SnNbZr (space group I4/mmm, #139) (+3% biaxial strain in the (110) plane) was studied in MACE-MPA-0 (machine-learned potential), where its lowest optical phonon at the zone centre (negative if imaginary) equals 73.23 cm⁻¹. Within r2SCAN, Sr4SbCl5 (space group Immm) is found to have a lowest optical phonon at the zone centre (negative if imaginary) of 47.89 cm⁻¹, a mean electronic relative permittivity of 3.623 and a long-wavelength refractive index (mean over directions) of 1.903. Within r2SCAN, Cd2Zn3S4Te (space group R3m) is found to have a lowest optical phonon at the zone centre (negative if imaginary) of 19.70 cm⁻¹, a mean lattice thermal conductivity at 300 K of 2.213 W/(m K), a lattice thermal conductivity across the c axis at 300 K of 2.836 W/(m K) and a mean lattice thermal conductivity at 300 K with a single isotope of each element of 2.260 W/(m K). Zn2Pd3Hf (space group P4/mmm, #123) was studied in PBEsol, where its lowest optical phonon at the zone centre (negative if imaginary) equals 73.02 cm⁻¹. RhCsTe2 (space group R-3m, #166) was studied in r2SCAN, where its lowest optical phonon at the zone centre (negative if imaginary) equals 51.56 cm⁻¹, its mean lattice thermal conductivity at 300 K equals 2.142 W/(m K), its lattice thermal conductivity across the c axis at 300 K equals 2.534 W/(m K), its lattice thermal conductivity along the c axis at 300 K equals 1.358 W/(m K) and its mean lattice thermal conductivity at 300 K with a single isotope of each element equals 2.150 W/(m K). Al6PAs5 (space group P3m1, #156) was studied in r2SCAN, where its lowest optical phonon at the zone centre (negative if imaginary) equals 48.03 cm⁻¹, its mean lattice thermal conductivity at 300 K equals 57.53 W/(m K), its lattice thermal conductivity across the c axis at 300 K equals 67.12 W/(m K) and its mean lattice thermal conductivity at 300 K with a single isotope of each element equals 57.53 W/(m K). SnSi5 (space group C2/m, #12) was studied in MACE-MPA-0 (machine-learned potential), where its lowest optical phonon at the zone centre (negative if imaginary) equals 65.69 cm⁻¹. AlGaN2 (space group R3m, #160) (+2% biaxial strain in the (0001) plane) was studied in r2SCAN, where its lowest optical phonon at the zone centre (negative if imaginary) equals 188.5 cm⁻¹, its mean lattice thermal conductivity at 300 K equals 120.0 W/(m K), its lattice thermal conductivity across the c axis at 300 K equals 132.8 W/(m K), its lattice thermal conductivity along the c axis at 300 K equals 94.30 W/(m K) and its mean lattice thermal conductivity at 300 K with a single isotope of each element equals 127.5 W/(m K). Within PBEsol, SrGeO3 (space group Pm-3m, #221) (at 10 GPa) is found to have a lowest optical phonon at the zone centre (negative if imaginary) of 188.6 cm⁻¹, a mean electronic relative permittivity of 4.543, a long-wavelength refractive index (mean over directions) of 2.131 and a birefringence (extraordinary less ordinary index) of 0.000. GaTa4Si (space group I422, #97) was studied in PBEsol, where its lowest optical phonon at the zone centre (negative if imaginary) equals 102.1 cm⁻¹, its resistivity from phonons at 300 K (in the basal plane) equals 62.46 μΩ cm, its resistivity from phonons at 300 K (along c) equals 22.65 μΩ cm, its electron-phonon coupling constant λ equals 0.455 and its electrons' mean free path at 300 K equals 3.959 nm. Within r2SCAN, Mg2CdZnTe4 (space group Amm2) is found to have a lowest optical phonon at the zone centre (negative if imaginary) of 31.89 cm⁻¹, a mean lattice thermal conductivity at 300 K of 6.286 W/(m K) and a mean lattice thermal conductivity at 300 K with a single isotope of each element of 6.468 W/(m K). Au2Cu2Mo (space group P-3m1, #164) was studied in EAM (force field), where its lowest optical phonon at the zone centre (negative if imaginary) equals 38.86 cm⁻¹.